Calculated properties

Y₃PdZn (Fmmm, #69) by DFT-r2SCAN → nearest neighbours (Zn–Zn) 2.43 Å, nearest neighbours (Y–Pd) 2.95 Å
Sr₂RhSbO₆ (P2₁/c, #14) by DFT-r2SCAN → nearest neighbours (Sb–O) 1.99 Å, nearest neighbours (Rh–O) 2.06 Å, nearest neighbours (Sr–O) 2.47 Å
K₃PtHS₂O₆Cl₂ (Cmc2₁, #36) by DFT-r2SCAN → nearest neighbours (H–O) 1.19 Å, nearest neighbours (S–O) 1.47 Å, nearest neighbours (Pt–S) 2.24 Å, nearest neighbours (Pt–Cl) 2.41 Å, nearest neighbours (K–O) 2.72 Å
AcGaNpO₆ (P312, #149) by r2SCAN+U → nearest neighbours (Ga–O) 2.01 Å, nearest neighbours (Np–O) 2.07 Å, nearest neighbours (Ac–O) 2.53 Å
Fe₂Sb₃Se (Pm, #6) by DFT-r2SCAN → nearest neighbours (Fe–Se) 2.44 Å, nearest neighbours (Fe–Sb) 2.54 Å
C₁₂H₁₅ClN₂O₂S (P1̄, #2) by r2SCAN+rVV10 → nearest neighbours (H–N) 1.04 Å, nearest neighbours (C–H) 1.08 Å, nearest neighbours (C–O) 1.26 Å, nearest neighbours (C–N) 1.31 Å, nearest neighbours (C–C) 1.38 Å, nearest neighbours (C–Cl) 1.75 Å
Sr₃Rh₂Zn₃ (Pnma, #62) by DFT-r2SCAN → nearest neighbours (Rh–Zn) 2.55 Å, nearest neighbours (Sr–Zn) 3.01 Å, nearest neighbours (Sr–Rh) 3.10 Å
Sr₂La₂Cu₃FeO₁₀ (Pbam, #55) by r2SCAN+U → nearest neighbours (Cu–O) 1.85 Å, nearest neighbours (Fe–O) 1.95 Å, nearest neighbours (La–O) 2.51 Å, nearest neighbours (Sr–O) 2.59 Å
Rb₃Mn₂I₂Br₅ (I4/mmm, #139) by r2SCAN+U+rVV10 → nearest neighbours (Mn–Br) 2.68 Å, nearest neighbours (Mn–I) 2.86 Å, nearest neighbours (Rb–Br) 3.58 Å
La₃Pt₂Sn₃ (Cmcm, #63) by DFT-r2SCAN → nearest neighbours (Pt–Sn) 2.72 Å, nearest neighbours (La–Pt) 3.18 Å, nearest neighbours (La–Sn) 3.28 Å
CaTaIr₂Al (I4̄m2, #119) by DFT-r2SCAN → nearest neighbours (Ir–Al) 2.56 Å, nearest neighbours (Ta–Ir) 2.56 Å, nearest neighbours (Ca–Ir) 3.21 Å
LiAgGaBr₅ (C2/c, #15) by r2SCAN+rVV10 → nearest neighbours (Ga–Br) 2.32 Å, nearest neighbours (Li–Br) 2.56 Å, nearest neighbours (Ag–Br) 2.58 Å
La₂Rh₂PtSi₃ (Amm2, #38) by DFT-r2SCAN → nearest neighbours (Rh–Si) 2.42 Å, nearest neighbours (Pt–Si) 2.47 Å, nearest neighbours (Si–Si) 2.47 Å, nearest neighbours (La–Pt) 3.16 Å, nearest neighbours (La–Si) 3.17 Å
CoPd2Ag (P4/mmm) by DFT-r2SCAN → nearest neighbours (Co–Pd) 2.59 Å, nearest neighbours (Ag–Ag) 2.80 Å
CuFeO₃ (R3̄, #148) by r2SCAN+U → nearest neighbours (Fe–O) 1.93 Å, nearest neighbours (Cu–O) 1.97 Å
Sr₁₂Au₆Al (Im3̄, #204) by DFT-r2SCAN → nearest neighbours (Au–Au) 2.83 Å, nearest neighbours (Sr–Au) 3.09 Å, nearest neighbours (Sr–Al) 3.89 Å
GaHfS (P4/nmm) by DFT-r2SCAN → nearest neighbours (Ga–Ga) 2.52 Å, nearest neighbours (Hf–S) 2.65 Å
Lu2GaSbO7 (Imma) by DFT-r2SCAN → nearest neighbours (Sb–O) 1.96 Å, nearest neighbours (Ga–O) 1.97 Å, nearest neighbours (Lu–O) 2.16 Å
PbFePuO₆ (P3̄1c, #163) by r2SCAN+U → nearest neighbours (Pu–O) 2.00 Å, nearest neighbours (Fe–O) 2.03 Å, nearest neighbours (Pb–O) 2.53 Å
SrNi2V2O8 (R-3) by r2SCAN+U → nearest neighbours (V–O) 1.65 Å, nearest neighbours (Ni–O) 2.05 Å, nearest neighbours (Sr–O) 2.88 Å
RbK₂AcCl₆ (P2₁/c, #14) by r2SCAN+rVV10 → nearest neighbours (Ac–Cl) 2.86 Å, nearest neighbours (K–Cl) 3.10 Å, nearest neighbours (Rb–Cl) 3.12 Å
Hf6MnIn2 (P-62m) by DFT-r2SCAN → nearest neighbours (Hf–Mn) 2.64 Å, nearest neighbours (Hf–In) 3.06 Å
Y₂O₂(SO₄) (C2/c, #15) by DFT-r2SCAN → nearest neighbours (S–O) 1.47 Å, nearest neighbours (Y–O) 2.24 Å
Ca₂LaRuC₄ (C2/m, #12) by DFT-r2SCAN → nearest neighbours (C–C) 1.30 Å, nearest neighbours (Ru–C) 2.00 Å, nearest neighbours (Ca–C) 2.52 Å, nearest neighbours (La–C) 2.85 Å